Computed values

At the DFT-HSE06 level, a regular As-As bond with an added O atom near the Al₂O₃/As-terminated GaAs(001) interface (1.0 Å into the GaAs from interface 1, the upper As-terminated (001) face of GaAs against Al2O3) (remark: one site in one model; the passivant doesn't stay bonded at the defect; the defect moves or rebonds away from this site; includes a wider rearrangement of the stack; not checked against measurements) shows a passivation energy ΔE_pass w.r.t. molecular O₂ at EF − E_VBM = Eg/2 in GaAs (< 0 if exothermic) of -2.12 eV and a passivation reaction energy (negative if exothermic) from H2O, releasing H2 (Fermi level at mid-gap of GaAs) of 0.49 eV.
At the HSE06-D3(BJ)//r2SCAN+rVV10 with a ωB97M-V cluster correction level, the reaction O-H* + Ti(NMe2)4 → O-Ti(NMe2)3* + HNMe2 (first ligand exchange) on Si(111), with one OH on each top Si atom (1.15 nm² cell) (remark: r2SCAN+rVV10 missed its lab check on barriers; the saddle may be that of another motion) shows an activation barrier from an intermediate of 0.07 eV, an E(TS) − E(separated reactants) of -0.72 eV, a reverse barrier height measured from the adsorbed product state of 1.07 eV and an overall energy barrier including desorption (largest rise from any state to a subsequent one) of 0.46 eV.
At the DD-PBE0 on HSE06 geometries level, Mg on Ga's site next to a vacancy of P in zinc-blende GaP in F-43m (charge -3, spin 1/2, about Cs symmetry, nucleus: P with 4 Ga at 2.36 to 2.38 Å, 6.27 Å from the atom with the most spin, mean of 2 alike) shows a Voronoi spin population of the atom of 0.019 electrons.
According to RPBE on r2SCAN geometries, Be_i in amorphous Ti₄₂Si₈N₅₀ (relaxed from the largest voids, mean over sites) (remark: the same calculation in r2SCAN missed its lab check; a learned potential made the glass; single hops understate the barrier to diffusion) has a min Em (single hop) of 0.93 eV and a dissolution energy at the saddle point of the lowest-barrier hop, relative to bulk Be of 0.49 eV.
According to B3LYP-D4/C-PCM, the third transition state in the aqueous cleavage of the Si-O bond of Si(OSiH3)(OH)2-OSiH3 (a cluster model of SiO2) by H3PO4 (2 further explicit waters, etchant at 1 mol/L, associative path; at this point: Si-O breaks) has a Si-O bond distance (bond to the leaving group) of 2.338 Å and an imag. freq. (abs. value) of 82 cm⁻¹.
According to DFT-HSE06, Sc on Hf's site next to interstitial Cu in monoclinic HfO2 in P21/c (charge +1, spin 1/2, about C1 symmetry, nucleus: Sc with 7 O at 2.05 to 2.33 Å and 1 Cu at 2.51 Å, part of the defect, 2.51 Å from the atom with the most spin) (remark: transition-metal guests' couplings missed their lab check) has an A(⁴⁵Sc) principal value of smallest magnitude of -4.36 MHz, a ⁴⁵Sc A-tensor principal component of intermediate magnitude of -5.24 MHz, a principal ⁴⁵Sc hyperfine coupling constant (largest in magnitude) of -5.46 MHz and a core contribution to the ⁴⁵Sc Fermi contact term of 0.52 MHz.
According to DFT-PBEsol, CaTiO₃ perovskite with 1 Zn on Ti sites and 1 oxygen vacancy per 8 f.u. (lowest arrangement found, stress-free, space group P1, pseudocubic axes a ≤ b ≤ c) (remark: not checked against measurements; the cell is polar, so this may be a frozen ferroelectric's response; includes local shifts around the defects) has an ionic polarization calculated from formal charges of 7.3 μC cm⁻².
At the DFT-r2SCAN level, (Mg, Zr)-codoped wurtzite AlN (25% and 25% of cation sites, respectively) with consecutive basal planes filled in turn by the dopants (stress-free, Al24Mg12Zr12N48 cell, lowest unconstrained path found for polarization reversal in 48 formula units) (remark: not checked against measurements; its saddle is one of uniform reversal) shows a switching barrier Eb of 55.0 meV per formula unit.